First-principles data

hexagonal UIrB3 (P63/mmc, No. 194) by r²SCAN -> average Bader volume of U 16.3 Å^3, average Bader volume of Ir 16.0 Å^3, average Bader volume of B 8.3 Å^3
Sc4Ru5Al (P4/mmm) by r²SCAN -> average Bader volume of Sc 9.9 Å^3, average Bader volume of Ru 22.2 Å^3, average Bader volume of Al 6.4 Å^3
triclinic C7H13Cl2N3OPt (P-1, No. 2) by r²SCAN+rVV10 -> average Bader volume of N 11.7 Å^3, average Bader volume of H 4.6 Å^3, average Bader volume of Pt 22.2 Å^3, average Bader volume of C 9.7 Å^3, average Bader volume of O 19.1 Å^3, average Bader volume of Cl 32.4 Å^3
monoclinic SrMn2PN2 (P21, No. 4) by r²SCAN -> average Bader volume of Sr 19.6 Å^3, average Bader volume of Mn 10.4 Å^3, average Bader volume of P 28.6 Å^3, average Bader volume of N 18.4 Å^3
orthorhombic Cr2MnAuN (Pmm2, No. 25) by r²SCAN -> average Bader volume of Cr 10.5 Å^3, average Bader volume of Mn 10.5 Å^3, average Bader volume of Au 23.6 Å^3, average Bader volume of N 10.0 Å^3
YSc2Rh4Zn (R-3m) by r²SCAN -> average Bader volume of Y 13.3 Å^3, average Bader volume of Sc 10.1 Å^3, average Bader volume of Rh 21.4 Å^3, average Bader volume of Zn 12.8 Å^3
rhombohedral HfCu4Be (R3m, No. 160) by r²SCAN -> average Bader volume of Hf 13.4 Å^3, average Bader volume of Cu 14.3 Å^3, average Bader volume of Be 3.7 Å^3
tetragonal LaPtAuGa2 (P4/nmm, No. 129) by r²SCAN -> average Bader volume of La 21.8 Å^3, average Bader volume of Pt 23.2 Å^3, average Bader volume of Au 26.1 Å^3, average Bader volume of Ga 14.9 Å^3
tetragonal MoSb4O12 (I4/mmm, No. 139) by r²SCAN+U -> average Bader volume of Mo 10.5 Å^3, average Bader volume of Sb 9.0 Å^3, average Bader volume of O 13.8 Å^3
NaBa3US6 (R-3c) by r²SCAN+rVV10 -> average Bader volume of Na 9.9 Å^3, average Bader volume of Ba 27.0 Å^3, average Bader volume of U 17.7 Å^3, average Bader volume of S 32.9 Å^3
monoclinic Au2SnTe3 (C2/m, No. 12) by r²SCAN+rVV10 -> average Bader volume of Au 25.9 Å^3, average Bader volume of Sn 24.6 Å^3, average Bader volume of Te 34.0 Å^3
tetragonal LuRhIn5 (P4/mmm, No. 123) by r²SCAN -> average Bader volume of Lu 16.5 Å^3, average Bader volume of Rh 21.2 Å^3, average Bader volume of In 23.7 Å^3